Pd3Se [Cmcm], (110) surface, 4.5 Å film
functional: BLYP
work function: 4.20 eV

RhCu(110) surface [I4₁/amd], 11.7 Å film
functional: DFT-r2SCAN
work function: 4.63 eV

YbZnPb [P63mc], (10-10) surface, 4.1 Å film
functional: DFT-r2SCAN
work function: 3.65 eV

ZrAuCu(100) surface [I4mm], 5.1 Å film
functional: DFT-PBEsol
work function: 4.24 eV

HfCoSi [Pnma], (010) surface, 3.8 Å film
functional: DFT-PBEsol
work function: 4.27 eV

VGeSb(100) surface [P4/nmm], 9.0 Å film
functional: DFT-r2SCAN
remark: doubtful
work function: 4.45 eV

TiFeCuAl(110) surface [F4̄3m], 8.3 Å film
functional: rMS-RPBEl
remark: doubtful
work function: 4.21 eV

Ca₃Mg₄(101) surface [I4/mmm], 11.1 Å film
functional: WC
work function: 2.43 eV

ZrNiAuAl(101̄0) surface [P3̄m1], 3.7 Å film
functional: r2SCAN+SOC
work function: 3.82 eV

Zr₂TaFe(110) surface [P4mm], 4.4 Å film
functional: DFT-PBEsol
work function: 4.02 eV

Ir₃Se₂Te₄(100) surface [C2/m], 9.7 Å film
functional: DFT-r2SCAN
work function: 4.89 eV

NbRhAu(110) surface [I4mm], 11.9 Å film
functional: HISS
work function: 4.99 eV

Ti₆Ta₂Mo(0001) surface [P3̄], 11.2 Å film
functional: DFT-PBEsol
work function: 3.48 eV

Ni6ZnGa8 [R-3], (10-11) surface, 11.1 Å film
functional: N12
work function: 4.20 eV

Pd5Se4 [P21/c], (010) surface, 4.6 Å film
functional: HISS
work function: 5.65 eV

MgHfIr₂(110) surface [Fm3̄m], 8.9 Å film
functional: DFT-r2SCAN
work function: 4.46 eV

Zr₃NiCu₂Al₃(101̄0) surface [P6̄2m], 5.6 Å film
functional: DFT-PBEsol
work function: 3.46 eV

Nb₅Ge(010) surface [Cmmm], 20.3 Å film
functional: vdW-DF3-opt1
work function: 4.97 eV

Ag₂Zn₃Ga₂(100) surface [C2/m], 8.6 Å film
functional: DFT-PBEsol
work function: 4.43 eV

Mg₃TiRh₄(112̄0) surface [R3̄m], 10.9 Å film
functional: vdW-DF-C09
work function: 4.01 eV

CoCu2Al4, (100) film, about 12 Å thick (on the ordered crystal's own axes), with Sn for the outermost Al
functional: DFT-r2SCAN
work function: 4.20 eV

ScPtPdIn(110) surface [F4̄3m], 4.6 Å film
functional: r2SCAN+SOC
work function: 3.93 eV

Sc3GaO [P63/mmc], (10-10) surface, 21.0 Å film
functional: r2SCAN+rVV10
work function: 4.04 eV

TaRu₃Co₂Al₄(010) surface [Amm2], 4.2 Å film
functional: DFT-PBEsol
work function: 4.70 eV